Simulation summary

With DFT-r2SCAN, we obtain for Mg8In2Sb (C2/m) a density of states at the Fermi level with spin-orbit coupling of 0.40 per eV per atom.